MgYAu2Hg2 in P-3m1 was studied in HSE12s, where its theoretical band gap equals 0.0 eV.